1. reaction RuCp2* + O* → Ru(cyclo[CCHCHCHCH])(Cp)* + OH* on Ru(10-15) precovered with 8.9 O per nm², 1.69 nm² cell: r2SCAN+rVV10//rev-vdW-DF2 (remark: the same calculation in rev-vdW-DF2 missed its lab check on clean surfaces' barriers; the layer has a lower arrangement that the search missed; the barrier may be far too high, as the path may not begin at the reactant's lowest pose; the layer rearranges into a higher form than its reference, and a lower one may exist; the search may have missed a lower arrangement of the layer; the clean surface's cell may differ in width) ETS(covered) − ETS(clean), both relative to the gas phase 2.79 eV
2. amorphous mixed oxide of indium, gallium and zinc in the atomic proportions 1:3:2, O atom (bonded to 1 In and 2 Ga; 2.90 Å from the defect) at an O vacancy (charge 0; the missing O was bonded to 1 In and 2 Zn; nearest metals Zn at 1.8 Å, In at 1.8 Å, Zn at 1.8 Å, In at 3.4 Å and In at 3.4 Å): r2SCAN (remark: not checked against measurements; a learned potential made the glass; with the core hole its sign may differ) initial-state oxygen 1s core-electron binding energy minus its mean value in the film without defects -0.18 eV, O 1s binding energy shift without final-state effects, relative to the same atom in the absence of the defect 0.07 eV
3. amorphous InGaZnO4 with an amorphous SiO2 overlayer, Ga vacancy with added 2 H (charge -1; 2.4 Å into the amorphous InGaZnO4 from the interface; nearest its centre are H at 1.3 Å, H at 1.4 Å and O at 1.6 Å) in a stack: PBEsol on HSE06 geometries (remark: atoms' shifts narrowly missed their lab check; one small model of the interface; includes a wider rearrangement of the stack; atoms move off their sites) initial-state O 1s BE with the defect minus that without it, for one atom 4.4 Å from the defect center -0.03 eV
4. V_As–F complex near the pseudomorphic In0.5Ga0.5As/InP(001) interface, 0.8 Å into the In0.5Ga0.5As from interface 1: HISS (remark: one site in one model; its depth differs with its charge; not checked against measurements) binding energy of F relative to a free F atom (positive if bound), charge state 0 before and after binding 5.31 eV, energy released on binding a free F atom with the Fermi level at the bottom of the In0.5Ga0.5As conduction band 5.28 eV
5. amorphous SiO2 with 4.1 OH/nm², band of the Si-O stretch of OH bonded to Si (mixed with the bend of OH bonded to Si; motion of the slab's own bonds; the highest in wavenumber of 3 such; one mode per cell) at the reacting site before the step O-H* + O-SiMe2(NMe2)* → (O)2SiMe2* + HNMe2 (earlier: SiMe2(NMe2)2 binds at O-H and loses NMe2 as HNMe2), 1.5 nm² cell: r2SCAN+rVV10 (remark: not checked against measurements; one small patch, and a learned potential made the glass) per-cell infrared absorption intensity for light polarized normal to the surface 0.0 km/mol
6. amorphous-state HfOF2, ligand transfer F* + BCl3 → Cl* + BFCl2, which hands Cl to a top Hf atom (originally bonded to 6 F), 1.39 nm² cell: transition-state theory on r2SCAN+rVV10 (remark: this method missed its lab check on barriers; a lower path may exist; one site of one small amorphous model; the barrier may be largely the molecule's release from another site) log10 of the reaction rate per free site (s⁻¹) from the gas at 1 Torr and 150 °C 2.1, log10 of the reaction rate per free site (s⁻¹) from the gas at 1 Torr and 250 °C 1.9, log10 of the reaction rate per free site (s⁻¹) from the gas at 1 Torr and 350 °C 1.8, log10 k_ads→TS (s⁻¹) at 150 °C, adsorbed state as reactant 6.4, log10 k_ads→TS (s⁻¹) at 250 °C, adsorbed state as reactant 7.6, log10 k_ads→TS (s⁻¹) at 350 °C, adsorbed state as reactant 8.4
7. a-InZnO (In:Zn = 1:1), O atom (bonded to 3 In and 1 Zn; 3.55 Å from the defect) at an O vacancy holding one H (charge -1; as H on metal; the missing O was bonded to 1 In and 3 Zn; nearest metals Zn at 2.2 Å, Zn at 2.2 Å, Zn at 2.2 Å, In at 2.3 Å and Zn at 2.7 Å): LAK on r2SCAN geometries (remark: such values missed their lab check; a learned potential made the glass; it may ionize in a larger cell; metals trap two of the electrons, and in HSE06 such forms are almost never as stable as charge +1) ¹⁷O NMR quadrupolar coupling parameter C_Q 2.87 MHz
8. bixbyite diindium trioxide (Ia-3), technetium replacing indium, charge +3, spin 1/2, on the In site with 6 O at a mean 2.19 Å, about C2 symmetry, nucleus: Tc with 6 O at 1.78 to 2.18 Å, part of the defect and with the most spin: r2SCAN on HSE06 geometries site spin magnetisation (Voronoi-cell integration) 0.759 electrons
9. isolated slab with 8 metal-atom layers built from bulk ferroelectric Pca21 HfO2 in the (011) orientation, polar axis c, at -1.5% biaxial strain, with 1 × (OH⁻ added on the positive face and H⁺ added on the negative face) per 36 Å² cell: HSE06 on r2SCAN+rVV10 geometries (remark: not checked against measurements; the bare film is only metastable; sensitive to the arrangement of H) IP − IP_bare (each from the bulk valence band edge and averaged over both faces) 0.12 eV
10. Cu (copper) (Fm-3m), ordered Pb-for-Cu substitution (1 per 16 Cu sites), neutral Cu15Pb cell of symmetry Im-3m, in tension along [110], other stresses relaxed: r2SCAN strain energy at 1% tensile strain 0.4 meV/atom, strain energy at 2.5% tensile strain 2.4 meV/atom, strain energy at 5% tensile strain 8.1 meV/atom, strain energy at 6.2% tensile strain 11.4 meV/atom, strain energy at 6.8% tensile strain 12.9 meV/atom, strain energy at 7.5% tensile strain 14.8 meV/atom
11. InP (indium monophosphide), vacancy–nitrogen complex (V_In–N_P), charge -3, atom: N with 3 In at 2.12 Å, part of the defect: r2SCAN ΔSCF (remark: such values missed their lab check; one k-point can split like atoms by about 0.3 eV) ΔEB(N 1s) relative to N_P (q = 0) -1.79 eV, initial-state term of ΔEB(N 1s) (reference: N on the P site, defect charge 0) -1.90 eV, final-state contribution to the N 1s core-level shift relative to N on the P site in charge state 0 0.11 eV
12. amorphous aluminum tin zinc oxide (Al:Sn:Zn = 1:2:4 in atomic ratio) with interstitial hydrogen, charge -1, as a hydroxyl whose O is bonded to Sn at 2.05 Å, Sn at 2.15 Å, with the next O 1.82 Å from H: r2SCAN (remark: a learned potential made the glass; this method's wavenumbers just missed their lab check) ν_O-H (harmonic) 3420 1/cm, O–H bond length 0.981 Å, Bader atomic charge of H 0.62 e
13. 2×1-reconstructed Si(001) with unrebonded SB steps, otherwise H-terminated, reaction BH2* + H* → BH* + H2(g) (elimination from an adsorbed fragment; the group's H leaves with the other site's H) at two neighbouring atoms of a step's edge (Si-BH2 and Si-H), 4.73 nm² cell: rev-vdW-DF2//r2SCAN+rVV10 (remark: not checked against measurements; other bonds change too; the path's product lies well above the lowest) reaction energy with products at infinite separation 2.37 eV, energy of reaction to the adsorbed products (desorption not included) 2.31 eV, desorption energy of the gaseous product 0.06 eV
14. aqueous-phase Si–C bond cleavage by H2O in a Si(OH)3-CH3 cluster model of low-k organosilicate glass, 6 further explicit waters, in pure water, dissociative path: ωB97M-V/C-PCM//B3LYP-D4 (remark: this method missed its lab check) G(reactant complex) − G(separated reactants) at 25 °C 6.8 kJ mol⁻¹, Gibbs energy of the first transition state relative to the separated reactants (Si-C breaks and 3 H transfers, 25 °C) 201.1 kJ/mol, ΔG(intermediate) vs. separated reactants (bond broken, site left vacant, 25 °C) 114.5 kJ mol⁻¹, relative free energy of the product complex (PC) at 25 °C, with the sum of the isolated reactants set to zero -80.6 kJ mol⁻¹
15. oxygen interstitial (O_i) in a-InGaZnO4 quenched at a rate of 3 K/ps, at a site where it rests at charge 0 as a peroxide ion, with O bonded to Ga at 2.01 Å, In at 2.19 Å, In at 2.30 Å, and O bonded to Zn at 1.96 Å, In at 2.42 Å, Fermi level at the conduction band minimum, against ½O2: r2SCAN (remark: a learned potential made the glass; not checked against measurements, and a related check on crystals missed; one site in one model) E^f (q = 0) 1.02 eV, E^f (q = -2) -0.56 eV
16. bare tetragonal SrTiO3(001), TiO2-ended, ordered monolayer of the sulfonic acid C8H18O3S (R-SO3H → RSO3* + H*, R = octyl, H* on a surface anion), 2.2 molecules per nm², 2 per cell: rev-vdW-DF2 (remark: not checked against measurements) per-molecule reaction energy ΔEr (from the uncoated surface and gaseous reactant, ΔEr < 0 favorable) -3.22 eV, energy change per unit area on reaction of the gas with the uncoated surface (negative if energy is released) -7.1 eV/nm²